DFT results

ordered Si0.5Ge2.5N4 in Pm, No. 6, +1.5% axial strain along [001] at fixed cross-section
functional: PET-OMat-S (machine-learned potential)
minimum optical phonon frequency ω_min at the Γ point (imaginary modes negative): 115.5 cm^-1

Ga7AlN2As6 in R3m, No. 160
functional: MACE-MPA-0 (machine-learned potential)
minimum optical phonon frequency ω_min at the Γ point (imaginary modes negative): 29.94 cm^-1

Sc2YGaSiO8 in Cm, No. 8
functional: MACE-MPA-0 (machine-learned potential)
minimum optical phonon frequency ω_min at the Γ point (imaginary modes negative): -222.1 cm^-1

Co3Cu3Sn2 in R3m
functional: PET-OMat-S (machine-learned potential)
minimum optical phonon frequency ω_min at the Γ point (imaginary modes negative): 47.80 cm^-1

Hf2N2S in P63/mmc, No. 194, -1.5% (0001) biaxial strain
functional: PET-OMat-S (machine-learned potential)
minimum optical phonon frequency ω_min at the Γ point (imaginary modes negative): 52.27 cm^-1

CrNbS4 in P-6m2, No. 187, at a pressure of 8 GPa
functional: rVV10
remark: doubtful
minimum optical phonon frequency ω_min at the Γ point (imaginary modes negative): 42.55 cm^-1

Al2B4N5P in Amm2, No. 38
functional: PET-MAD-S 1.6+D3(BJ) (machine-learned potential)
minimum optical phonon frequency ω_min at the Γ point (imaginary modes negative): -183.7 cm^-1

platinum disulphide in P-3m1, No. 164, -0.8% (0001) biaxial strain
functional: PBE+D3(BJ)
minimum optical phonon frequency ω_min at the Γ point (imaginary modes negative): 296.7 cm^-1

ordered GaTe0.5Se0.5 in P-6m2, No. 187
functional: PBE+D3(BJ)
minimum optical phonon frequency ω_min at the Γ point (imaginary modes negative): 19.30 cm^-1

dilithium peroxide in P42/mmc, No. 131
functional: MACE-MPA-0 (machine-learned potential)
minimum optical phonon frequency ω_min at the Γ point (imaginary modes negative): -547.5 cm^-1

ordered AlAs0.5Sb0.5 in P4/mmm, No. 123, at a pressure of 4 GPa
functional: DFT-r2SCAN
minimum optical phonon frequency ω_min at the Γ point (imaginary modes negative): -56.04 cm^-1

ordered Mg0.875Zn0.125Se in Cmmm, No. 65
functional: DFT-PBEsol
minimum optical phonon frequency ω_min at the Γ point (imaginary modes negative): 58.83 cm^-1

BaTiO2S in P4/mmm, No. 123
functional: MACE-MPA-0 (machine-learned potential)
minimum optical phonon frequency ω_min at the Γ point (imaginary modes negative): -364.5 cm^-1

L10 CoNi, at a pressure of 15 GPa
functional: SevenNet-0 (machine-learned potential)
minimum optical phonon frequency ω_min at the Γ point (imaginary modes negative): 223.2 cm^-1

YZn3C2 in P6/mmm, No. 191
functional: WC
minimum optical phonon frequency ω_min at the Γ point (imaginary modes negative): -199.1 cm^-1

Ta2Mo2CN3 in C2/m
functional: MACE-MPA-0 (machine-learned potential)
remark: doubtful: it relaxed to a cell whose proportions differ from the given one's by over 8%
minimum optical phonon frequency ω_min at the Γ point (imaginary modes negative): 103.9 cm^-1

Zr2MoN3 in P-3m1
functional: SevenNet-0 (machine-learned potential)
minimum optical phonon frequency ω_min at the Γ point (imaginary modes negative): 93.61 cm^-1

ReSTe in R3m, No. 160
functional: DFT (LDA)
minimum optical phonon frequency ω_min at the Γ point (imaginary modes negative): 107.7 cm^-1

Ga3PAs2 in Imm2, No. 44, -2.25% axial strain along [001] at fixed cross-section
functional: GFN1-xTB (tight binding)
minimum optical phonon frequency ω_min at the Γ point (imaginary modes negative): 63.13 cm^-1

silver bismuth sulphide in R-3m, No. 166
functional: SevenNet-l3i5 (machine-learned potential)
minimum optical phonon frequency ω_min at the Γ point (imaginary modes negative): 48.61 cm^-1

TiTa in Cmmm, No. 65
functional: DFT (LDA)
minimum optical phonon frequency ω_min at the Γ point (imaginary modes negative): 37.04 cm^-1

MnFe2Pd4Ni5 in Pmmm
functional: PET-OMat-S (machine-learned potential)
minimum optical phonon frequency ω_min at the Γ point (imaginary modes negative): 85.63 cm^-1

ordered Sc0.5Al0.5N in R3m, No. 160
functional: DFT-PBE
minimum optical phonon frequency ω_min at the Γ point (imaginary modes negative): 165.3 cm^-1
ε_∞ (isotropic average): 5.966
directionally averaged long-wavelength refractive index: 2.442
birefringence (n_e − n_o): -0.062

BaYSiH in P-6m2, No. 187
functional: PET-OMat-S (machine-learned potential)
minimum optical phonon frequency ω_min at the Γ point (imaginary modes negative): 101.6 cm^-1

scandium sesquiselenide in R-3m, No. 166
functional: DFT (LDA)
minimum optical phonon frequency ω_min at the Γ point (imaginary modes negative): 69.10 cm^-1

Y2TiAlO6 in Fm-3m, No. 225
functional: PET-OMat-S (machine-learned potential)
minimum optical phonon frequency ω_min at the Γ point (imaginary modes negative): -264.3 cm^-1

Bi2TiScO6 in Amm2
functional: MACE-MPA-0 (machine-learned potential)
remark: doubtful: it relaxed to a cell whose proportions differ from the given one's by over 8%
minimum optical phonon frequency ω_min at the Γ point (imaginary modes negative): -36.57 cm^-1

GaBSb2 in P-4m2, No. 115
functional: SevenNet-0+D3(BJ) (machine-learned potential)
minimum optical phonon frequency ω_min at the Γ point (imaginary modes negative): 78.65 cm^-1

B2Se3 in R-3c
functional: r2SCAN+rVV10
minimum optical phonon frequency ω_min at the Γ point (imaginary modes negative): 31.69 cm^-1

GaB4P5 in Cm, No. 8
functional: PET-OMAD-S (machine-learned potential)
minimum optical phonon frequency ω_min at the Γ point (imaginary modes negative): 116.0 cm^-1

SiSSe, sheet, on the lattice of GeSSe
functional: PET-MAD-S 1.6 (machine-learned potential)
minimum optical phonon frequency ω_min at the Γ point (imaginary modes negative): 164.0 cm^-1

PdCu5Sn6 in P-3m1, No. 164
functional: PET-OMAD-S (machine-learned potential)
minimum optical phonon frequency ω_min at the Γ point (imaginary modes negative): 47.93 cm^-1